formula; symmetry; case; method; result
B11 TiAg; P4/nmm; Sn substituting for Ag, 1 in 16; HSE06; substitution energy -0.25 eV
AgRbC2(1 1 0) surface; P4/mmm; slab thickness = 18.9 Å; MS-PBEl; electron affinity 2.12 eV
MoZrN2(0 1 0) surface; Pnma; slab thickness = 7.6 Å; PBEsol; work function 3.80 eV
CuGeO3(0 1 0) surface; P21/c; slab thickness = 13.5 Å; HISS; electron affinity 4.70 eV
TiNb2Ta2C5; R3m; Zr substitutional on Nb (site 2 of 2), substitution level 1/8; r²SCAN; density of states within about 0.4 eV of the Fermi level 0.309 states/eV per atom
BiSn3Mg4Ba2; P-4m2; neutral Bi-on-Ba antisite defect, supercell size: 30 atoms, reference: pure elements; PBEsol; defect formation energy 2.92 eV
Hf5Zr2C3N4; Cm; Sn substituting for Zr (next to 3 C and 3 N), 1 in 6; r²SCAN; density of states within about 0.4 eV of the Fermi level 0.240 states/eV per atom
Ti3SnC; Cmcm; neutral Sn vacancy, 30-atom cell, from the pure elements; r²SCAN; defect formation energy 3.13 eV